the coincidence interface of IrAl(110) with Ta-terminated WC-type TaN(0001) (matched at 9:16 surface cells, rotated by 5.9°, TaN strained by -0.4% and -4.2%) was studied in r2SCAN (remark: an idealized interface; the partner is strained, as a thick film wouldn't be), where its minimum interfacial Al-N distance equals 3.87 Å, its minimum interfacial Al-Ta distance equals 2.74 Å, its minimum interfacial Ir-N distance equals 3.82 Å and its minimum interfacial Ir-Ta distance equals 2.73 Å.